First-principles data

| Crystal | Symmetry | System | Theory | Result | experiment |
|---|---|---|---|---|---|
| B2 CuZr | - | -1% uniaxial strain along [110] | PET-OMat-S (machine-learned potential) | E_strained − E_unstrained 0.340 meV per atom; σ (uniaxial, tension positive) -0.645 GPa | - |
| InP | R-3m | at 12 GPa | HSE06@PBE | theoretical smallest direct gap 1.665 eV | InP (zincblende, F-43m) at ambient pressure: band gap 1.29 eV (300 K) |
| tetragonal In5AlP6 | P-4m2 | at 6 GPa | r2SCAN | unit cell dimension a 4.026 angstrom; lattice parameter c 17.07 angstrom; density 4.723 g/cm3; average nearest-neighbor distance 2.453 angstrom | - |
| rhombohedral Zr4MoC5 | R-3m | +2.4% uniaxial strain along [0001], other dimensions held | PBEsol | electronic DOS in a window of about ±0.2 eV centered on the Fermi energy 0.240 states/eV per atom; E_strained − E_unstrained 9.615 meV per atom; σ (uniaxial, tension positive) 10.76 GPa | - |